Simulation summary

Q: What does hybrid DFT (HSE06) give for YPtZnAl2(100) (space group I4mm) (t_film = 6.1 Å)?
A: The work function is 3.96 eV.

Task: estimate the DFT-LDA result for Ba3RuN3(0001) (space group P6_3/m) (t_film = 8.2 Å).
Answer: work function 1.77 eV

Task: estimate the PBEsol+D3 result for Zn6InGa8(0001) (space group R-3) (t_film = 9.4 Å).
Answer: work function 4.10 eV

Task: estimate the DFT (PBEsol) result for Pd2CuAl(100) (space group I4/mmm) (t_film = 8.0 Å).
Answer: work function 4.73 eV